Computed values

## Pnma Li₃PO₄(101) covered by I4̄ ZnAl₂Te₄(100)
r²SCAN+rVV10 results
separation work: 0.25 J/m^2
shortest nearest-neighbor distance across the interface: 2.84 angstrom
interface dipole barrier: -0.43 eV

## P6₃/mmc K₃P(101̄1) covered by R3̄m Ba₃Nb₂O₈(011̄5)
r²SCAN+rVV10 results
separation work: 0.55 J/m^2
shortest nearest-neighbor distance across the interface: 2.56 angstrom
interface dipole barrier: 1.32 eV

## P4₂/mnm ZnSb₂O₆(100) covered by Fm3̄m BaSe(100)
r²SCAN+rVV10 results
separation work: 0.93 J/m^2
shortest nearest-neighbor distance across the interface: 2.49 angstrom
interface dipole barrier: -2.55 eV

## Fm3̄m GeTe(100) covered by I4/mcm TiSb₂(110)
r²SCAN+rVV10 results
remark: this method failed a lab check: work of separation
separation work: 1.35 J/m^2

## P3₂21 SiO₂(011̄1) covered by F4̄3m AlSb(110)
r²SCAN+rVV10 results
separation work: 0.70 J/m^2
shortest nearest-neighbor distance across the interface: 1.74 angstrom
interface dipole barrier: -0.37 eV

## I4/mmm Sr₄P₂O(001) covered by P4/nmm PrOBr(001)
r²SCAN+rVV10 results
separation work: 0.28 J/m^2
shortest nearest-neighbor distance across the interface: 3.25 angstrom
interface dipole barrier: 0.20 eV

## P3̄m1 Pr₂O₂S(011̄1) covered by F4̄3m CdTe(110)
r²SCAN+rVV10 results
separation work: 0.36 J/m^2
shortest nearest-neighbor distance across the interface: 2.27 angstrom
interface dipole barrier: 0.88 eV

## bilayer TaTe₄I
r²SCAN+rVV10 results
remark: this method failed a lab check: work of separation
interfacial work of separation: 0.281 J/m^2

## P2/c GdTaO4(001) on Fm-3m CaF2(110)
r²SCAN+rVV10 results
separation work: 1.07 J/m^2
shortest nearest-neighbor distance across the interface: 2.16 angstrom
interface dipole barrier: 1.62 eV

## I4̄2d CuAlTe₂(110) covered by I4̄2d CuInSe₂(110), fit 3
r²SCAN+rVV10 results
separation work: 0.39 J/m^2
distance between the closest film and substrate atoms: 2.34 angstrom
interface dipole potential step: 0.14 eV

## Zr(0001) on FeB-type TiB(210)
r²SCAN+rVV10 results
ideal work of separation (W_sep): 3.89 J/m^2
interfacial work of adhesion (bounded above by 2γ of the metal): 3.89 J/m^2
contact angle θ: 6 deg
equilibrium interface separation d_eq: 1.95 angstrom

## P2₁2₁2₁ Rb₂S₅(001) covered by Fd3̄m LiGa(100)
r²SCAN+rVV10 results
remark: this method failed a lab check: work of separation
separation work: 1.09 J/m^2

## I-42d AgInTe2(110) on P-4m2 HgCdTe2(112) [zincblende (110)], fit 3
r²SCAN+rVV10 results
separation work: 0.68 J/m^2
distance between the closest film and substrate atoms: 2.77 angstrom
interface dipole potential step: 0.15 eV

## Ia3̄ Gd₂O₃(110) covered by I4/mmm Ba₄As₂O(001)
r²SCAN+rVV10 results
separation work: 1.29 J/m^2
shortest nearest-neighbor distance across the interface: 2.51 angstrom
interface dipole barrier: 0.73 eV

## P3₁21 Te(101̄0) covered by Pm3̄m FeNi₃(110)
r²SCAN+rVV10 results
remark: this method failed a lab check: work of separation
separation work: 2.66 J/m^2

## I4/mmm BaO₂(001) covered by P6₃/m LaBr₃(101̄0)
r²SCAN+rVV10 results
separation work: 0.22 J/m^2
shortest nearest-neighbor distance across the interface: 3.12 angstrom
interface dipole barrier: 0.34 eV

## Fm-3m YH2(111) on P63/mmc Nb2AlC(0001)
r²SCAN+rVV10 results
separation work: 2.49 J/m^2
shortest nearest-neighbor distance across the interface: 1.99 angstrom
contact potential difference Φ(YH₂) − Φ(Nb₂AlC): -1.82 eV

## Fm3̄m Ag(100) covered by Fd3̄m LaMg₂(100)
r²SCAN+rVV10 results
separation work: 1.97 J/m^2
shortest nearest-neighbor distance across the interface: 2.67 angstrom
contact potential difference Φ(LaMg₂) − Φ(Ag): -0.97 eV

## TiAl(101) on caesium chloride-type RuSi(110)
r²SCAN+rVV10 results
remark: this method failed its lab check
ideal work of separation (W_sep): 3.64 J/m^2
interfacial work of adhesion (bounded above by 2γ of the metal): 3.64 J/m^2
contact angle θ: 39 deg

## 4H SiC(101̄0) covered by I4/mmm MoSi₂(001)
r²SCAN+rVV10 results
remark: this method failed a lab check: work of separation
separation work: 3.51 J/m^2

## Fm3̄m VN(100) covered by P6₃/mmc TaS₂(0001)
r²SCAN+rVV10 results
separation work: 1.43 J/m^2
shortest nearest-neighbor distance across the interface: 2.52 angstrom
contact potential difference Φ(TaS₂) − Φ(VN): 2.39 eV

## Pnma PbCl₂(001) covered by F4̄3m BN(111)B
r²SCAN+rVV10 results
separation work: 0.76 J/m^2
shortest nearest-neighbor distance across the interface: 1.82 angstrom
interface dipole barrier: 1.02 eV

## I4̄2d CdSnAs₂(110) covered by F4̄3m AlSb(110), fit 4
r²SCAN+rVV10 results
separation work: 0.88 J/m^2
distance between the closest film and substrate atoms: 2.44 angstrom
interface dipole potential step: -0.01 eV

## P2₁2₁2₁ BaSiO₃(001) covered by P3̄m1 HfS₂(0001)
r²SCAN+rVV10 results
separation work: 0.29 J/m^2
shortest nearest-neighbor distance across the interface: 2.97 angstrom
interface dipole barrier: 0.32 eV